1. rhombohedral ordered In1.5Ga0.5O3 in R-3, Zn atom occupying a Ga lattice site (Zn_Ga) (site 2 of 2), 1 in 4: GGA-PBEsol total magnetization of the cell 1 μB, maximum spin magnetic moment on a single atom 0.113 μB
2. double perovskite NbAlSr2O6, Re atom occupying a Nb lattice site (Re_Nb), 1 in 4: GGA-PBEsol total magnetization of the cell 2 μB
3. rhombohedral FeInBi2O6 in R3, neutral vacancy on the Bi sublattice (V_Bi) (site 1 of 2), 30-atom cell: BLYP total magnetization of the cell 12 μB, maximum spin magnetic moment on a single atom 3.528 μB
4. monoclinic Mg2BaSb2 in C2/c, Te atom occupying a Sb lattice site (Te_Sb), 1 in 16: BLYP (remark: doubtful) total magnetization of the cell 1 μB
5. orthorhombic ordered Mg0.25Cd0.75Se0.5Te0.5 in Cmm2, Bi atom occupying a Te lattice site (Bi_Te), 1 in 8: r2SCAN+D3(BJ) total magnetization of the cell 1 μB, maximum spin magnetic moment on a single atom 0.279 μB
6. monoclinic VInO4 in C2/m, Ag atom occupying an In lattice site (Ag_In) (site 2 of 2), 1 in 4: HLE17 total magnetization of the cell 1.996 μB, maximum spin magnetic moment on a single atom 0.587 μB
7. monoclinic NiPdFe3Mn in Pm, Au atom occupying a Pd lattice site (Au_Pd), 1 in 6: r2SCAN+rVV10 (remark: doubtful: a reported test of magnetic order or of stability may not show what is said of it) total magnetization of the cell 81.43 μB, maximum spin magnetic moment on a single atom 3.660 μB
8. orthorhombic Hf2N2Se in Immm, P atom occupying a Se lattice site (P_Se), 1 in 5: EV93 total magnetization of the cell 0.996 μB, maximum spin magnetic moment on a single atom 0.319 μB
9. rhombohedral Al3AgTi2 in R-3m, neutral He at an interstitial site (He_i), 24-atom cell: MS-PBEl (remark: doubtful) total magnetization of the cell 4.164 μB, maximum spin magnetic moment on a single atom 0.541 μB
10. MgZnAl4O8 in R3m, neutral Mg vacancy, 56-atom cell: MS0 total magnetization of the cell 2 μB, maximum spin magnetic moment on a single atom 0.361 μB
11. orthorhombic ordered Sc0.625In0.375N in Fmm2, neutral N interstitial (N_i), 48-atom cell: r2SCAN+D3(BJ)-ATM total magnetization of the cell 1 μB, maximum spin magnetic moment on a single atom 0.209 μB
12. cubic Zr3N4, Co atom occupying a Zr lattice site (Co_Zr), 1 in 12: r2SCAN meta-GGA (remark: doubtful) total magnetization of the cell 3 μB, maximum spin magnetic moment on a single atom 2.318 μB
13. BaGeAs2O8 in C2/m, neutral As vacancy, 36-atom cell: GGA-PBEsol total magnetization of the cell 1 μB, maximum spin magnetic moment on a single atom 0.515 μB
14. rhombohedral MnPbNa2Cl6 in R3, Se atom occupying a Cl lattice site (Se_Cl) (site 1 of 2), 1 in 24: GGA-PBEsol total magnetization of the cell 19 μB, maximum spin magnetic moment on a single atom 4.413 μB
15. orthorhombic CdAg2SiS4 in Pmn21, Sb atom occupying a Cd lattice site (Sb_Cd), 1 in 4: vdW-DF2 total magnetization of the cell 1 μB, maximum spin magnetic moment on a single atom 0.540 μB
16. rock-salt BaO in Fm-3m, P atom occupying an O lattice site (P_O), 1 in 16: EV93 total magnetization of the cell 0.993 μB, maximum spin magnetic moment on a single atom 0.283 μB
17. 2H-SnS2 in P-3m1, Ag atom occupying a Sn lattice site (Ag_Sn), 1 in 9: rVV10 total magnetization of the cell 1 μB, maximum spin magnetic moment on a single atom 0.163 μB
18. trirutile-type Ta2NiO6, Au atom occupying a Ta lattice site (Au_Ta), 1 in 8: GAM total magnetization of the cell 8 μB, maximum spin magnetic moment on a single atom 1.550 μB
19. rhombohedral Ga7P2As4Sb in R3m, Pb atom occupying a Ga lattice site (Pb_Ga) (site 3 of 7), 1 in 21: mBEEF (remark: doubtful) total magnetization of the cell 0.375 μB, maximum spin magnetic moment on a single atom 0.053 μB
20. M-type TaGdO4 in C2/c, Ti atom occupying a Gd lattice site (Ti_Gd), 1 in 4: PBEsol+U total magnetization of the cell 22 μB, maximum spin magnetic moment on a single atom 6.847 μB
21. tetragonal BaLi2SiTe4 in I-42m, Sb atom occupying a Te lattice site (Sb_Te), 1 in 16: r2SCAN+rVV10 total magnetization of the cell 1 μB, maximum spin magnetic moment on a single atom 0.258 μB
22. monoclinic BaH2O7Cl2 in C2/c, Te atom occupying a Cl lattice site (Te_Cl), 1 in 4: r2SCAN+D4 total magnetization of the cell 1 μB, maximum spin magnetic moment on a single atom 0.209 μB
23. monoclinic Al5InSb6 in Pm, Ge atom occupying an Al lattice site (Ge_Al) (site 3 of 5), 1 in 10: GGA-PBEsol (remark: doubtful) total magnetization of the cell 0.231 μB, maximum spin magnetic moment on a single atom 0.033 μB
24. Mg5ZnO6 in R32, neutral Mg vacancy (site 1 of 2), 48-atom cell: DFT-LDA (remark: doubtful: the moment doesn't fit the electron count, so bands are partly filled on this k-mesh) total magnetization of the cell 1.5 μB, maximum spin magnetic moment on a single atom 0.202 μB